| Crystal | Symmetry | Theory | N(E) within ~0.4 eV of E_F [states/eV per atom] |
|---|---|---|---|
| tetragonal indium bismuthide (InBi) | P4/nmm, no. 129 | TM | 0.355 |